Crystal & Case & Functional & Remark & Result \\
\hline
the aqueous cleavage of the Si-Si bond of Si(SiH3)F2-SiH3 (a cluster model of silicon) by H2F3⁻ & 3 further explicit waters, etchant at 1 mol/L, an alternative to the lowest path found, associative path & DLPNO-CCSD(T)/CBS//B3LYP-D4 plus ωB97M-V/SMD solvation & this method missed its lab check; rough, as a constrained structure stands in for a saddle & overall free-energy barrier ΔG‡ (25 °C, largest climb from the reactants or any earlier minimum) 86.8 kJ mol⁻¹ \\
aqueous silicon nitride etch step in which water breaks the Si-N bond of the model cluster Si(OH)$_3$-NHSiH$_3$ with the help of F⁻ & 3 further explicit waters, etchant at 1 mol/L, direct path with no adduct & r2SCAN-D4/SMD//B3LYP-D4 & this method missed its lab check; ωB97M-V's Si-N barriers are far below those from measured etch rates & overall free-energy barrier ΔG‡ (25 °C, largest climb from the reactants or any earlier minimum) 67.1 kJ mol⁻¹; log10 of the per-bond transition state theory rate in s⁻¹ at 25 °C in 1 M etchant 1.0 \\
aqueous cleavage of the Si-O bond of Si(CH3)3-OSi(OH)3 (a cluster model of a silylated oxide or low-k film) by water & 3 further explicit waters, in pure water, direct path with no adduct & r2SCAN-D4/SMD//B3LYP-D4 & this method missed its lab check & overall free-energy barrier ΔG‡ (25 °C, largest climb from the reactants or any earlier minimum) 146.2 kJ mol⁻¹; log10 of the Eyring rate constant per bond (s⁻¹) in pure water at 25 °C -12.8 \\
Si(CH$_3$)$_3$-OSi(OH)$_3$ (a model compound for silanized oxides or low-k films) undergoing Si–O cleavage by NH$_2$O⁻ in aqueous medium & 3 further explicit waters, etchant at 1 mol/L, associative path & r2SCAN-D4/SMD//B3LYP-D4 & this method missed its lab check & overall free-energy barrier ΔG‡ (25 °C, largest climb from the reactants or any earlier minimum) 97.5 kJ mol⁻¹; log10 of the per-bond transition state theory rate in s⁻¹ at 25 °C in 1 M etchant -4.3 \\
Ge–Sn hydrolysis (cluster: Ge(OH)$_3$-SnH$_3$, model for: GeSn, reagent and solvent: water) & 3 further explicit waters, in pure water, associative path & PBE0-D3(BJ)/SMD//B3LYP-D4 & this method missed its lab check & overall free-energy barrier ΔG‡ (25 °C, largest climb from the reactants or any earlier minimum) 126.8 kJ mol⁻¹; log10 of the Eyring rate constant per bond (s⁻¹) in pure water at 25 °C -9.4 \\
the aqueous cleavage of the Si-Si bond of Si(SiH3)(CH3)(OH)-SiH3 (a cluster model of silicon with carbon) by OH⁻ & 3 further explicit waters, etchant at 1 mol/L, an alternative to the lowest path found, direct path with no adduct & DLPNO-CCSD(T)/CBS//B3LYP-D4 plus ωB97M-V/SMD solvation & this method missed its lab check & overall free-energy barrier ΔG‡ (25 °C, largest climb from the reactants or any earlier minimum) 76.5 kJ mol⁻¹ \\
aqueous cleavage of the Si-Si bond of Si(SiH3)(CH3)(OH)-SiH3 (a cluster model of silicon with carbon) by water & 3 further explicit waters, in pure water, direct path with no adduct & PBE0-D3(BJ)/SMD//B3LYP-D4 & this method missed its lab check & overall free-energy barrier ΔG‡ (25 °C, largest climb from the reactants or any earlier minimum) 105.6 kJ mol⁻¹; log10 of the Eyring rate constant per bond (s⁻¹) in pure water at 25 °C -5.7 \\
aqueous-phase Si–Si bond scission in the SiH(SiH$_3$)$_2$-SiH$_3$ cluster model of Si through acid hydrolysis by H$_3$O⁺ & 3 further explicit waters, etchant at 1 mol/L, direct path with no adduct & DLPNO-CCSD(T)/CBS//B3LYP-D4 plus ωB97M-V/SMD solvation & this method missed its lab check; probably too high, as the hydronium must stay beside the bond & overall free-energy barrier ΔG‡ (25 °C, largest climb from the reactants or any earlier minimum) 208.4 kJ mol⁻¹; log10 of the per-bond transition state theory rate in s⁻¹ at 25 °C in 1 M etchant -23.7 \\
H$_3$O⁺-assisted cleavage of the Si–N bond of Si(NH$_2$)$_2$F-NHSiH$_3$ (a Si3N4 model cluster) by HF in water & 3 further explicit waters, etchant at 1 mol/L, its parts already together, associative path & ωB97M-V/SMD//B3LYP-D4 & this method missed its lab check; probably overstates the barrier, as another protonated group would leave first; ωB97M-V's Si-N barriers are far below those from measured etch rates & overall free-energy barrier ΔG‡ (25 °C, largest climb from the reactants or any earlier minimum) 26.7 kJ mol⁻¹; log10 of the Eyring rate constant per bond (s⁻¹) at 25 °C and 1 M preassociated etchant 8.1 \\
Hf-O bond-breaking reaction in aqueous etching of Hf silicate by the F⁻ ion (cluster model Hf(OH)$_3$-OSi(OH)$_3$) & 3 further explicit waters, etchant at 1 mol/L, a path on which the metal first binds the new group & PBE0-D3(BJ)/SMD//B3LYP-D4 & this method missed its lab check; the metal has fewer neighbors than in many solids, so may react far more easily than its film; the metal may hold too few waters; ωB97M-V's barriers on metals are below measured ones; forms with a further bridge, which can be much lower, were left out & overall free-energy barrier ΔG‡ (25 °C, largest climb from the reactants or any earlier minimum) 44.4 kJ mol⁻¹; log10 of the per-bond transition state theory rate in s⁻¹ at 25 °C in 1 M etchant 5.0 \\
Si–N bond cleavage in the silicon nitride cluster model Si(NH$_2$)$_2$F-NHSiH$_3$ by HF with HCl in aqueous solution & 3 further explicit waters, etchant at 1 mol/L, its parts already together, associative path & r2SCAN-D4/SMD//B3LYP-D4 & this method missed its lab check; probably overstates the barrier, as another protonated group would leave first; ωB97M-V's Si-N barriers are far below those from measured etch rates & overall free-energy barrier ΔG‡ (25 °C, largest climb from the reactants or any earlier minimum) 29.9 kJ mol⁻¹; log10 of the Eyring rate constant per bond (s⁻¹) at 25 °C and 1 M preassociated etchant 7.6 \\
aq. HO$_2$⁻ oxidation of Si(SiH$_3$)$_2$(OH)-GeH$_3$ (Si-Ge bond, cluster model for SiGe) & 3 further explicit waters, etchant at 1 mol/L, multistep oxidation & ωB97M-V/C-PCM//B3LYP-D4 & this method missed its lab check; ωB97M-V's barriers for Ge and SiGe are far above those from measured etch rates & overall free-energy barrier ΔG‡ (25 °C, largest climb from the reactants or any earlier minimum) 25.7 kJ mol⁻¹; log10 of the per-bond transition state theory rate in s⁻¹ at 25 °C in 1 M etchant 8.3 \\
Si–O scission by 2 HF(aq) in the Si(OSiH$_3$)$_3$-OH cluster representing SiO$_2$ & 3 further explicit waters, etchant at 1 mol/L, its parts already together, associative path & ωB97M-V/C-PCM//B3LYP-D4 & this method missed its lab check & overall free-energy barrier ΔG‡ (25 °C, largest climb from the reactants or any earlier minimum) 76.6 kJ mol⁻¹; log10 of the Eyring rate constant per bond (s⁻¹) at 25 °C and 1 M preassociated etchant -0.6 \\
the aqueous cleavage of the As-O bond of As(OH)2-OAs(OH)2 (a cluster model of the native oxide of a III-V compound of As) by acid hydrolysis with H3O⁺ & 3 further explicit waters, etchant at 1 mol/L, associative path & PBE0-D3(BJ)/SMD//B3LYP-D4 & this method missed its lab check; probably too high, as the hydronium must stay beside the bond & overall free-energy barrier ΔG‡ (25 °C, largest climb from the reactants or any earlier minimum) 59.0 kJ mol⁻¹; log10 of the per-bond transition state theory rate in s⁻¹ at 25 °C in 1 M etchant 2.5 \\
silicon oxidation by aqueous H$_2$O$_2$ in the cluster approximation (Si-Si bond of SiH(SiH$_3$)F-SiH$_3$) & 3 further explicit waters, etchant at 1 mol/L, multistep oxidation & DLPNO-CCSD(T)/CBS//B3LYP-D4 plus ωB97M-V/SMD solvation & this method missed its lab check & overall free-energy barrier ΔG‡ (25 °C, largest climb from the reactants or any earlier minimum) 80.2 kJ mol⁻¹; log10 of the per-bond transition state theory rate in s⁻¹ at 25 °C in 1 M etchant -1.3 \\
aqueous cleavage of the Si-C bond of Si(OH)3-CH2SiH3 (a cluster model of SiC or SiCO) by two HF & 3 further explicit waters, etchant at 1 mol/L, its parts already together, a second alternative to the lowest path found, direct path with no adduct & ωB97M-V/SMD//B3LYP-D4 & this method missed its lab check & overall free-energy barrier ΔG‡ (25 °C, largest climb from the reactants or any earlier minimum) 168.9 kJ mol⁻¹ \\
Sc–O bond cleavage in Sc(OH)$_2$(H$_2$O)-OSc(OH)$_2$(H$_2$O) (a cluster model of Sc$_2$O$_3$) by F⁻ in aqueous solution & 3 further explicit waters, etchant at 1 mol/L, a path on which the metal first binds the new group & ωB97M-V/SMD//B3LYP-D4 & this method missed its lab check; the metal has fewer neighbors than in many solids, so may react far more easily than its film; the metal may hold too few waters; ωB97M-V's barriers on metals are below measured ones; forms with a further bridge, which can be much lower, were left out & overall free-energy barrier ΔG‡ (25 °C, largest climb from the reactants or any earlier minimum) 47.6 kJ mol⁻¹; log10 of the per-bond transition state theory rate in s⁻¹ at 25 °C in 1 M etchant 4.4 \\
aqueous-phase attack of the H$_2$PO$_4$⁻ ion that cleaves the Si–N bond of SiF$_3$-N(SiH$_3$)$_2$ (a cluster representing silicon nitride) & 3 further explicit waters, etchant at 1 mol/L, a second alternative to the lowest path found, associative path & r2SCAN-D4/SMD//B3LYP-D4 & this method missed its lab check; ωB97M-V's Si-N barriers are far below those from measured etch rates & overall free-energy barrier ΔG‡ (25 °C, largest climb from the reactants or any earlier minimum) 40.3 kJ mol⁻¹ \\
reaction of HF(aq) with the low-k SiOCH model cluster Si(OH)$_2$F-CH$_3$ that cleaves the Si–C bond & 3 further explicit waters, etchant at 1 mol/L, an alternative to the lowest path found, associative path & PBE0-D3(BJ)/SMD//B3LYP-D4 & this method missed its lab check & overall free-energy barrier ΔG‡ (25 °C, largest climb from the reactants or any earlier minimum) 150.4 kJ mol⁻¹ \\
silicon oxidation by aqueous H$_2$O$_2$ in the cluster approximation (Si-Si bond of Si(OH)$_3$-SiH$_3$) & 1 further explicit water, etchant at 1 mol/L, multistep oxidation & ωB97M-V/SMD//B3LYP-D4 & this method missed its lab check & overall free-energy barrier ΔG‡ (25 °C, largest climb from the reactants or any earlier minimum) 107.7 kJ mol⁻¹; log10 of the per-bond transition state theory rate in s⁻¹ at 25 °C in 1 M etchant -6.1; log k$_2$ (Eyring, per bond, k$_2$ in M⁻¹ s⁻¹, 25 °C, infinite dilution) -6.1 \\
combined attack of HF and H$_3$O⁺ on a Si(CH$_3$)(OH)$_2$-NHSiH$_3$ cluster representing SiCN with Si–N bond rupture in aqueous medium & 3 further explicit waters, etchant at 1 mol/L, its parts already together, associative path & ωB97M-V/C-PCM//B3LYP-D4 & this method missed its lab check; ωB97M-V's Si-N barriers are far below those from measured etch rates & overall free-energy barrier ΔG‡ (25 °C, largest climb from the reactants or any earlier minimum) 15.7 kJ mol⁻¹; log10 of the Eyring rate constant per bond (s⁻¹) at 25 °C and 1 M preassociated etchant 10.0 \\
the aqueous cleavage of the Si-C bond of Si(OH)3-CH(SiH3)2 (a cluster model of SiC or SiCO) by HF2⁻ & 3 further explicit waters, etchant at 1 mol/L, associative path & r2SCAN-D4/SMD//B3LYP-D4 & this method missed its lab check & overall free-energy barrier ΔG‡ (25 °C, largest climb from the reactants or any earlier minimum) 104.1 kJ mol⁻¹; log10 of the per-bond transition state theory rate in s⁻¹ at 25 °C in 1 M etchant -5.4 \\
the aqueous cleavage of the Ga-As bond of Ga(OH)2(H2O)-AsH2 (a cluster model of GaAs) by water & 2 further explicit waters, in pure water, hydrolysis & LC-ωPBE-D3(BJ)/SMD//B3LYP-D4 & this method missed its lab check; the metal has fewer neighbors than in many solids, so may react far more easily than its film; the metal may hold too few waters; ωB97M-V's barriers on metals are below measured ones & overall free-energy barrier ΔG‡ (25 °C, largest climb from the reactants or any earlier minimum) 65.0 kJ mol⁻¹; log10 of the Eyring rate constant per bond (s⁻¹) in pure water at 25 °C 1.4 \\
the aqueous cleavage of the Si-Si bond of Si(SiH3)2(OH)-SiH3 (a cluster model of silicon) by two HF & 3 further explicit waters, etchant at 1 mol/L, its parts already together, an alternative to the lowest path found, associative path & LC-ωPBE-D3(BJ)/SMD//B3LYP-D4 & this method missed its lab check & overall free-energy barrier ΔG‡ (25 °C, largest climb from the reactants or any earlier minimum) 127.5 kJ mol⁻¹ \\